First-principles data

According to HSE, tetragonal (P42/nmc) Hf0.5Zr0.5O2 with C on 3.12% of the anion sites and compensating vacancies on 3.12% of the O sites (stress-free, one quasi-random Hf16Zr16C2O60 cell) (remark: not checked against measurements; the tetragonal cell is distorted, and is tetragonal only on average) has a calculated band gap (counting any defect levels) of 3.92 eV.
According to vdW-DF2, Ta(NtBu)(NEt2)3 adsorbed on bare Pd(111) (adsorbed without dissociation, 0.61/nm²) has a shortest bond from adsorbate Ta to surface Pd of 2.94 Å.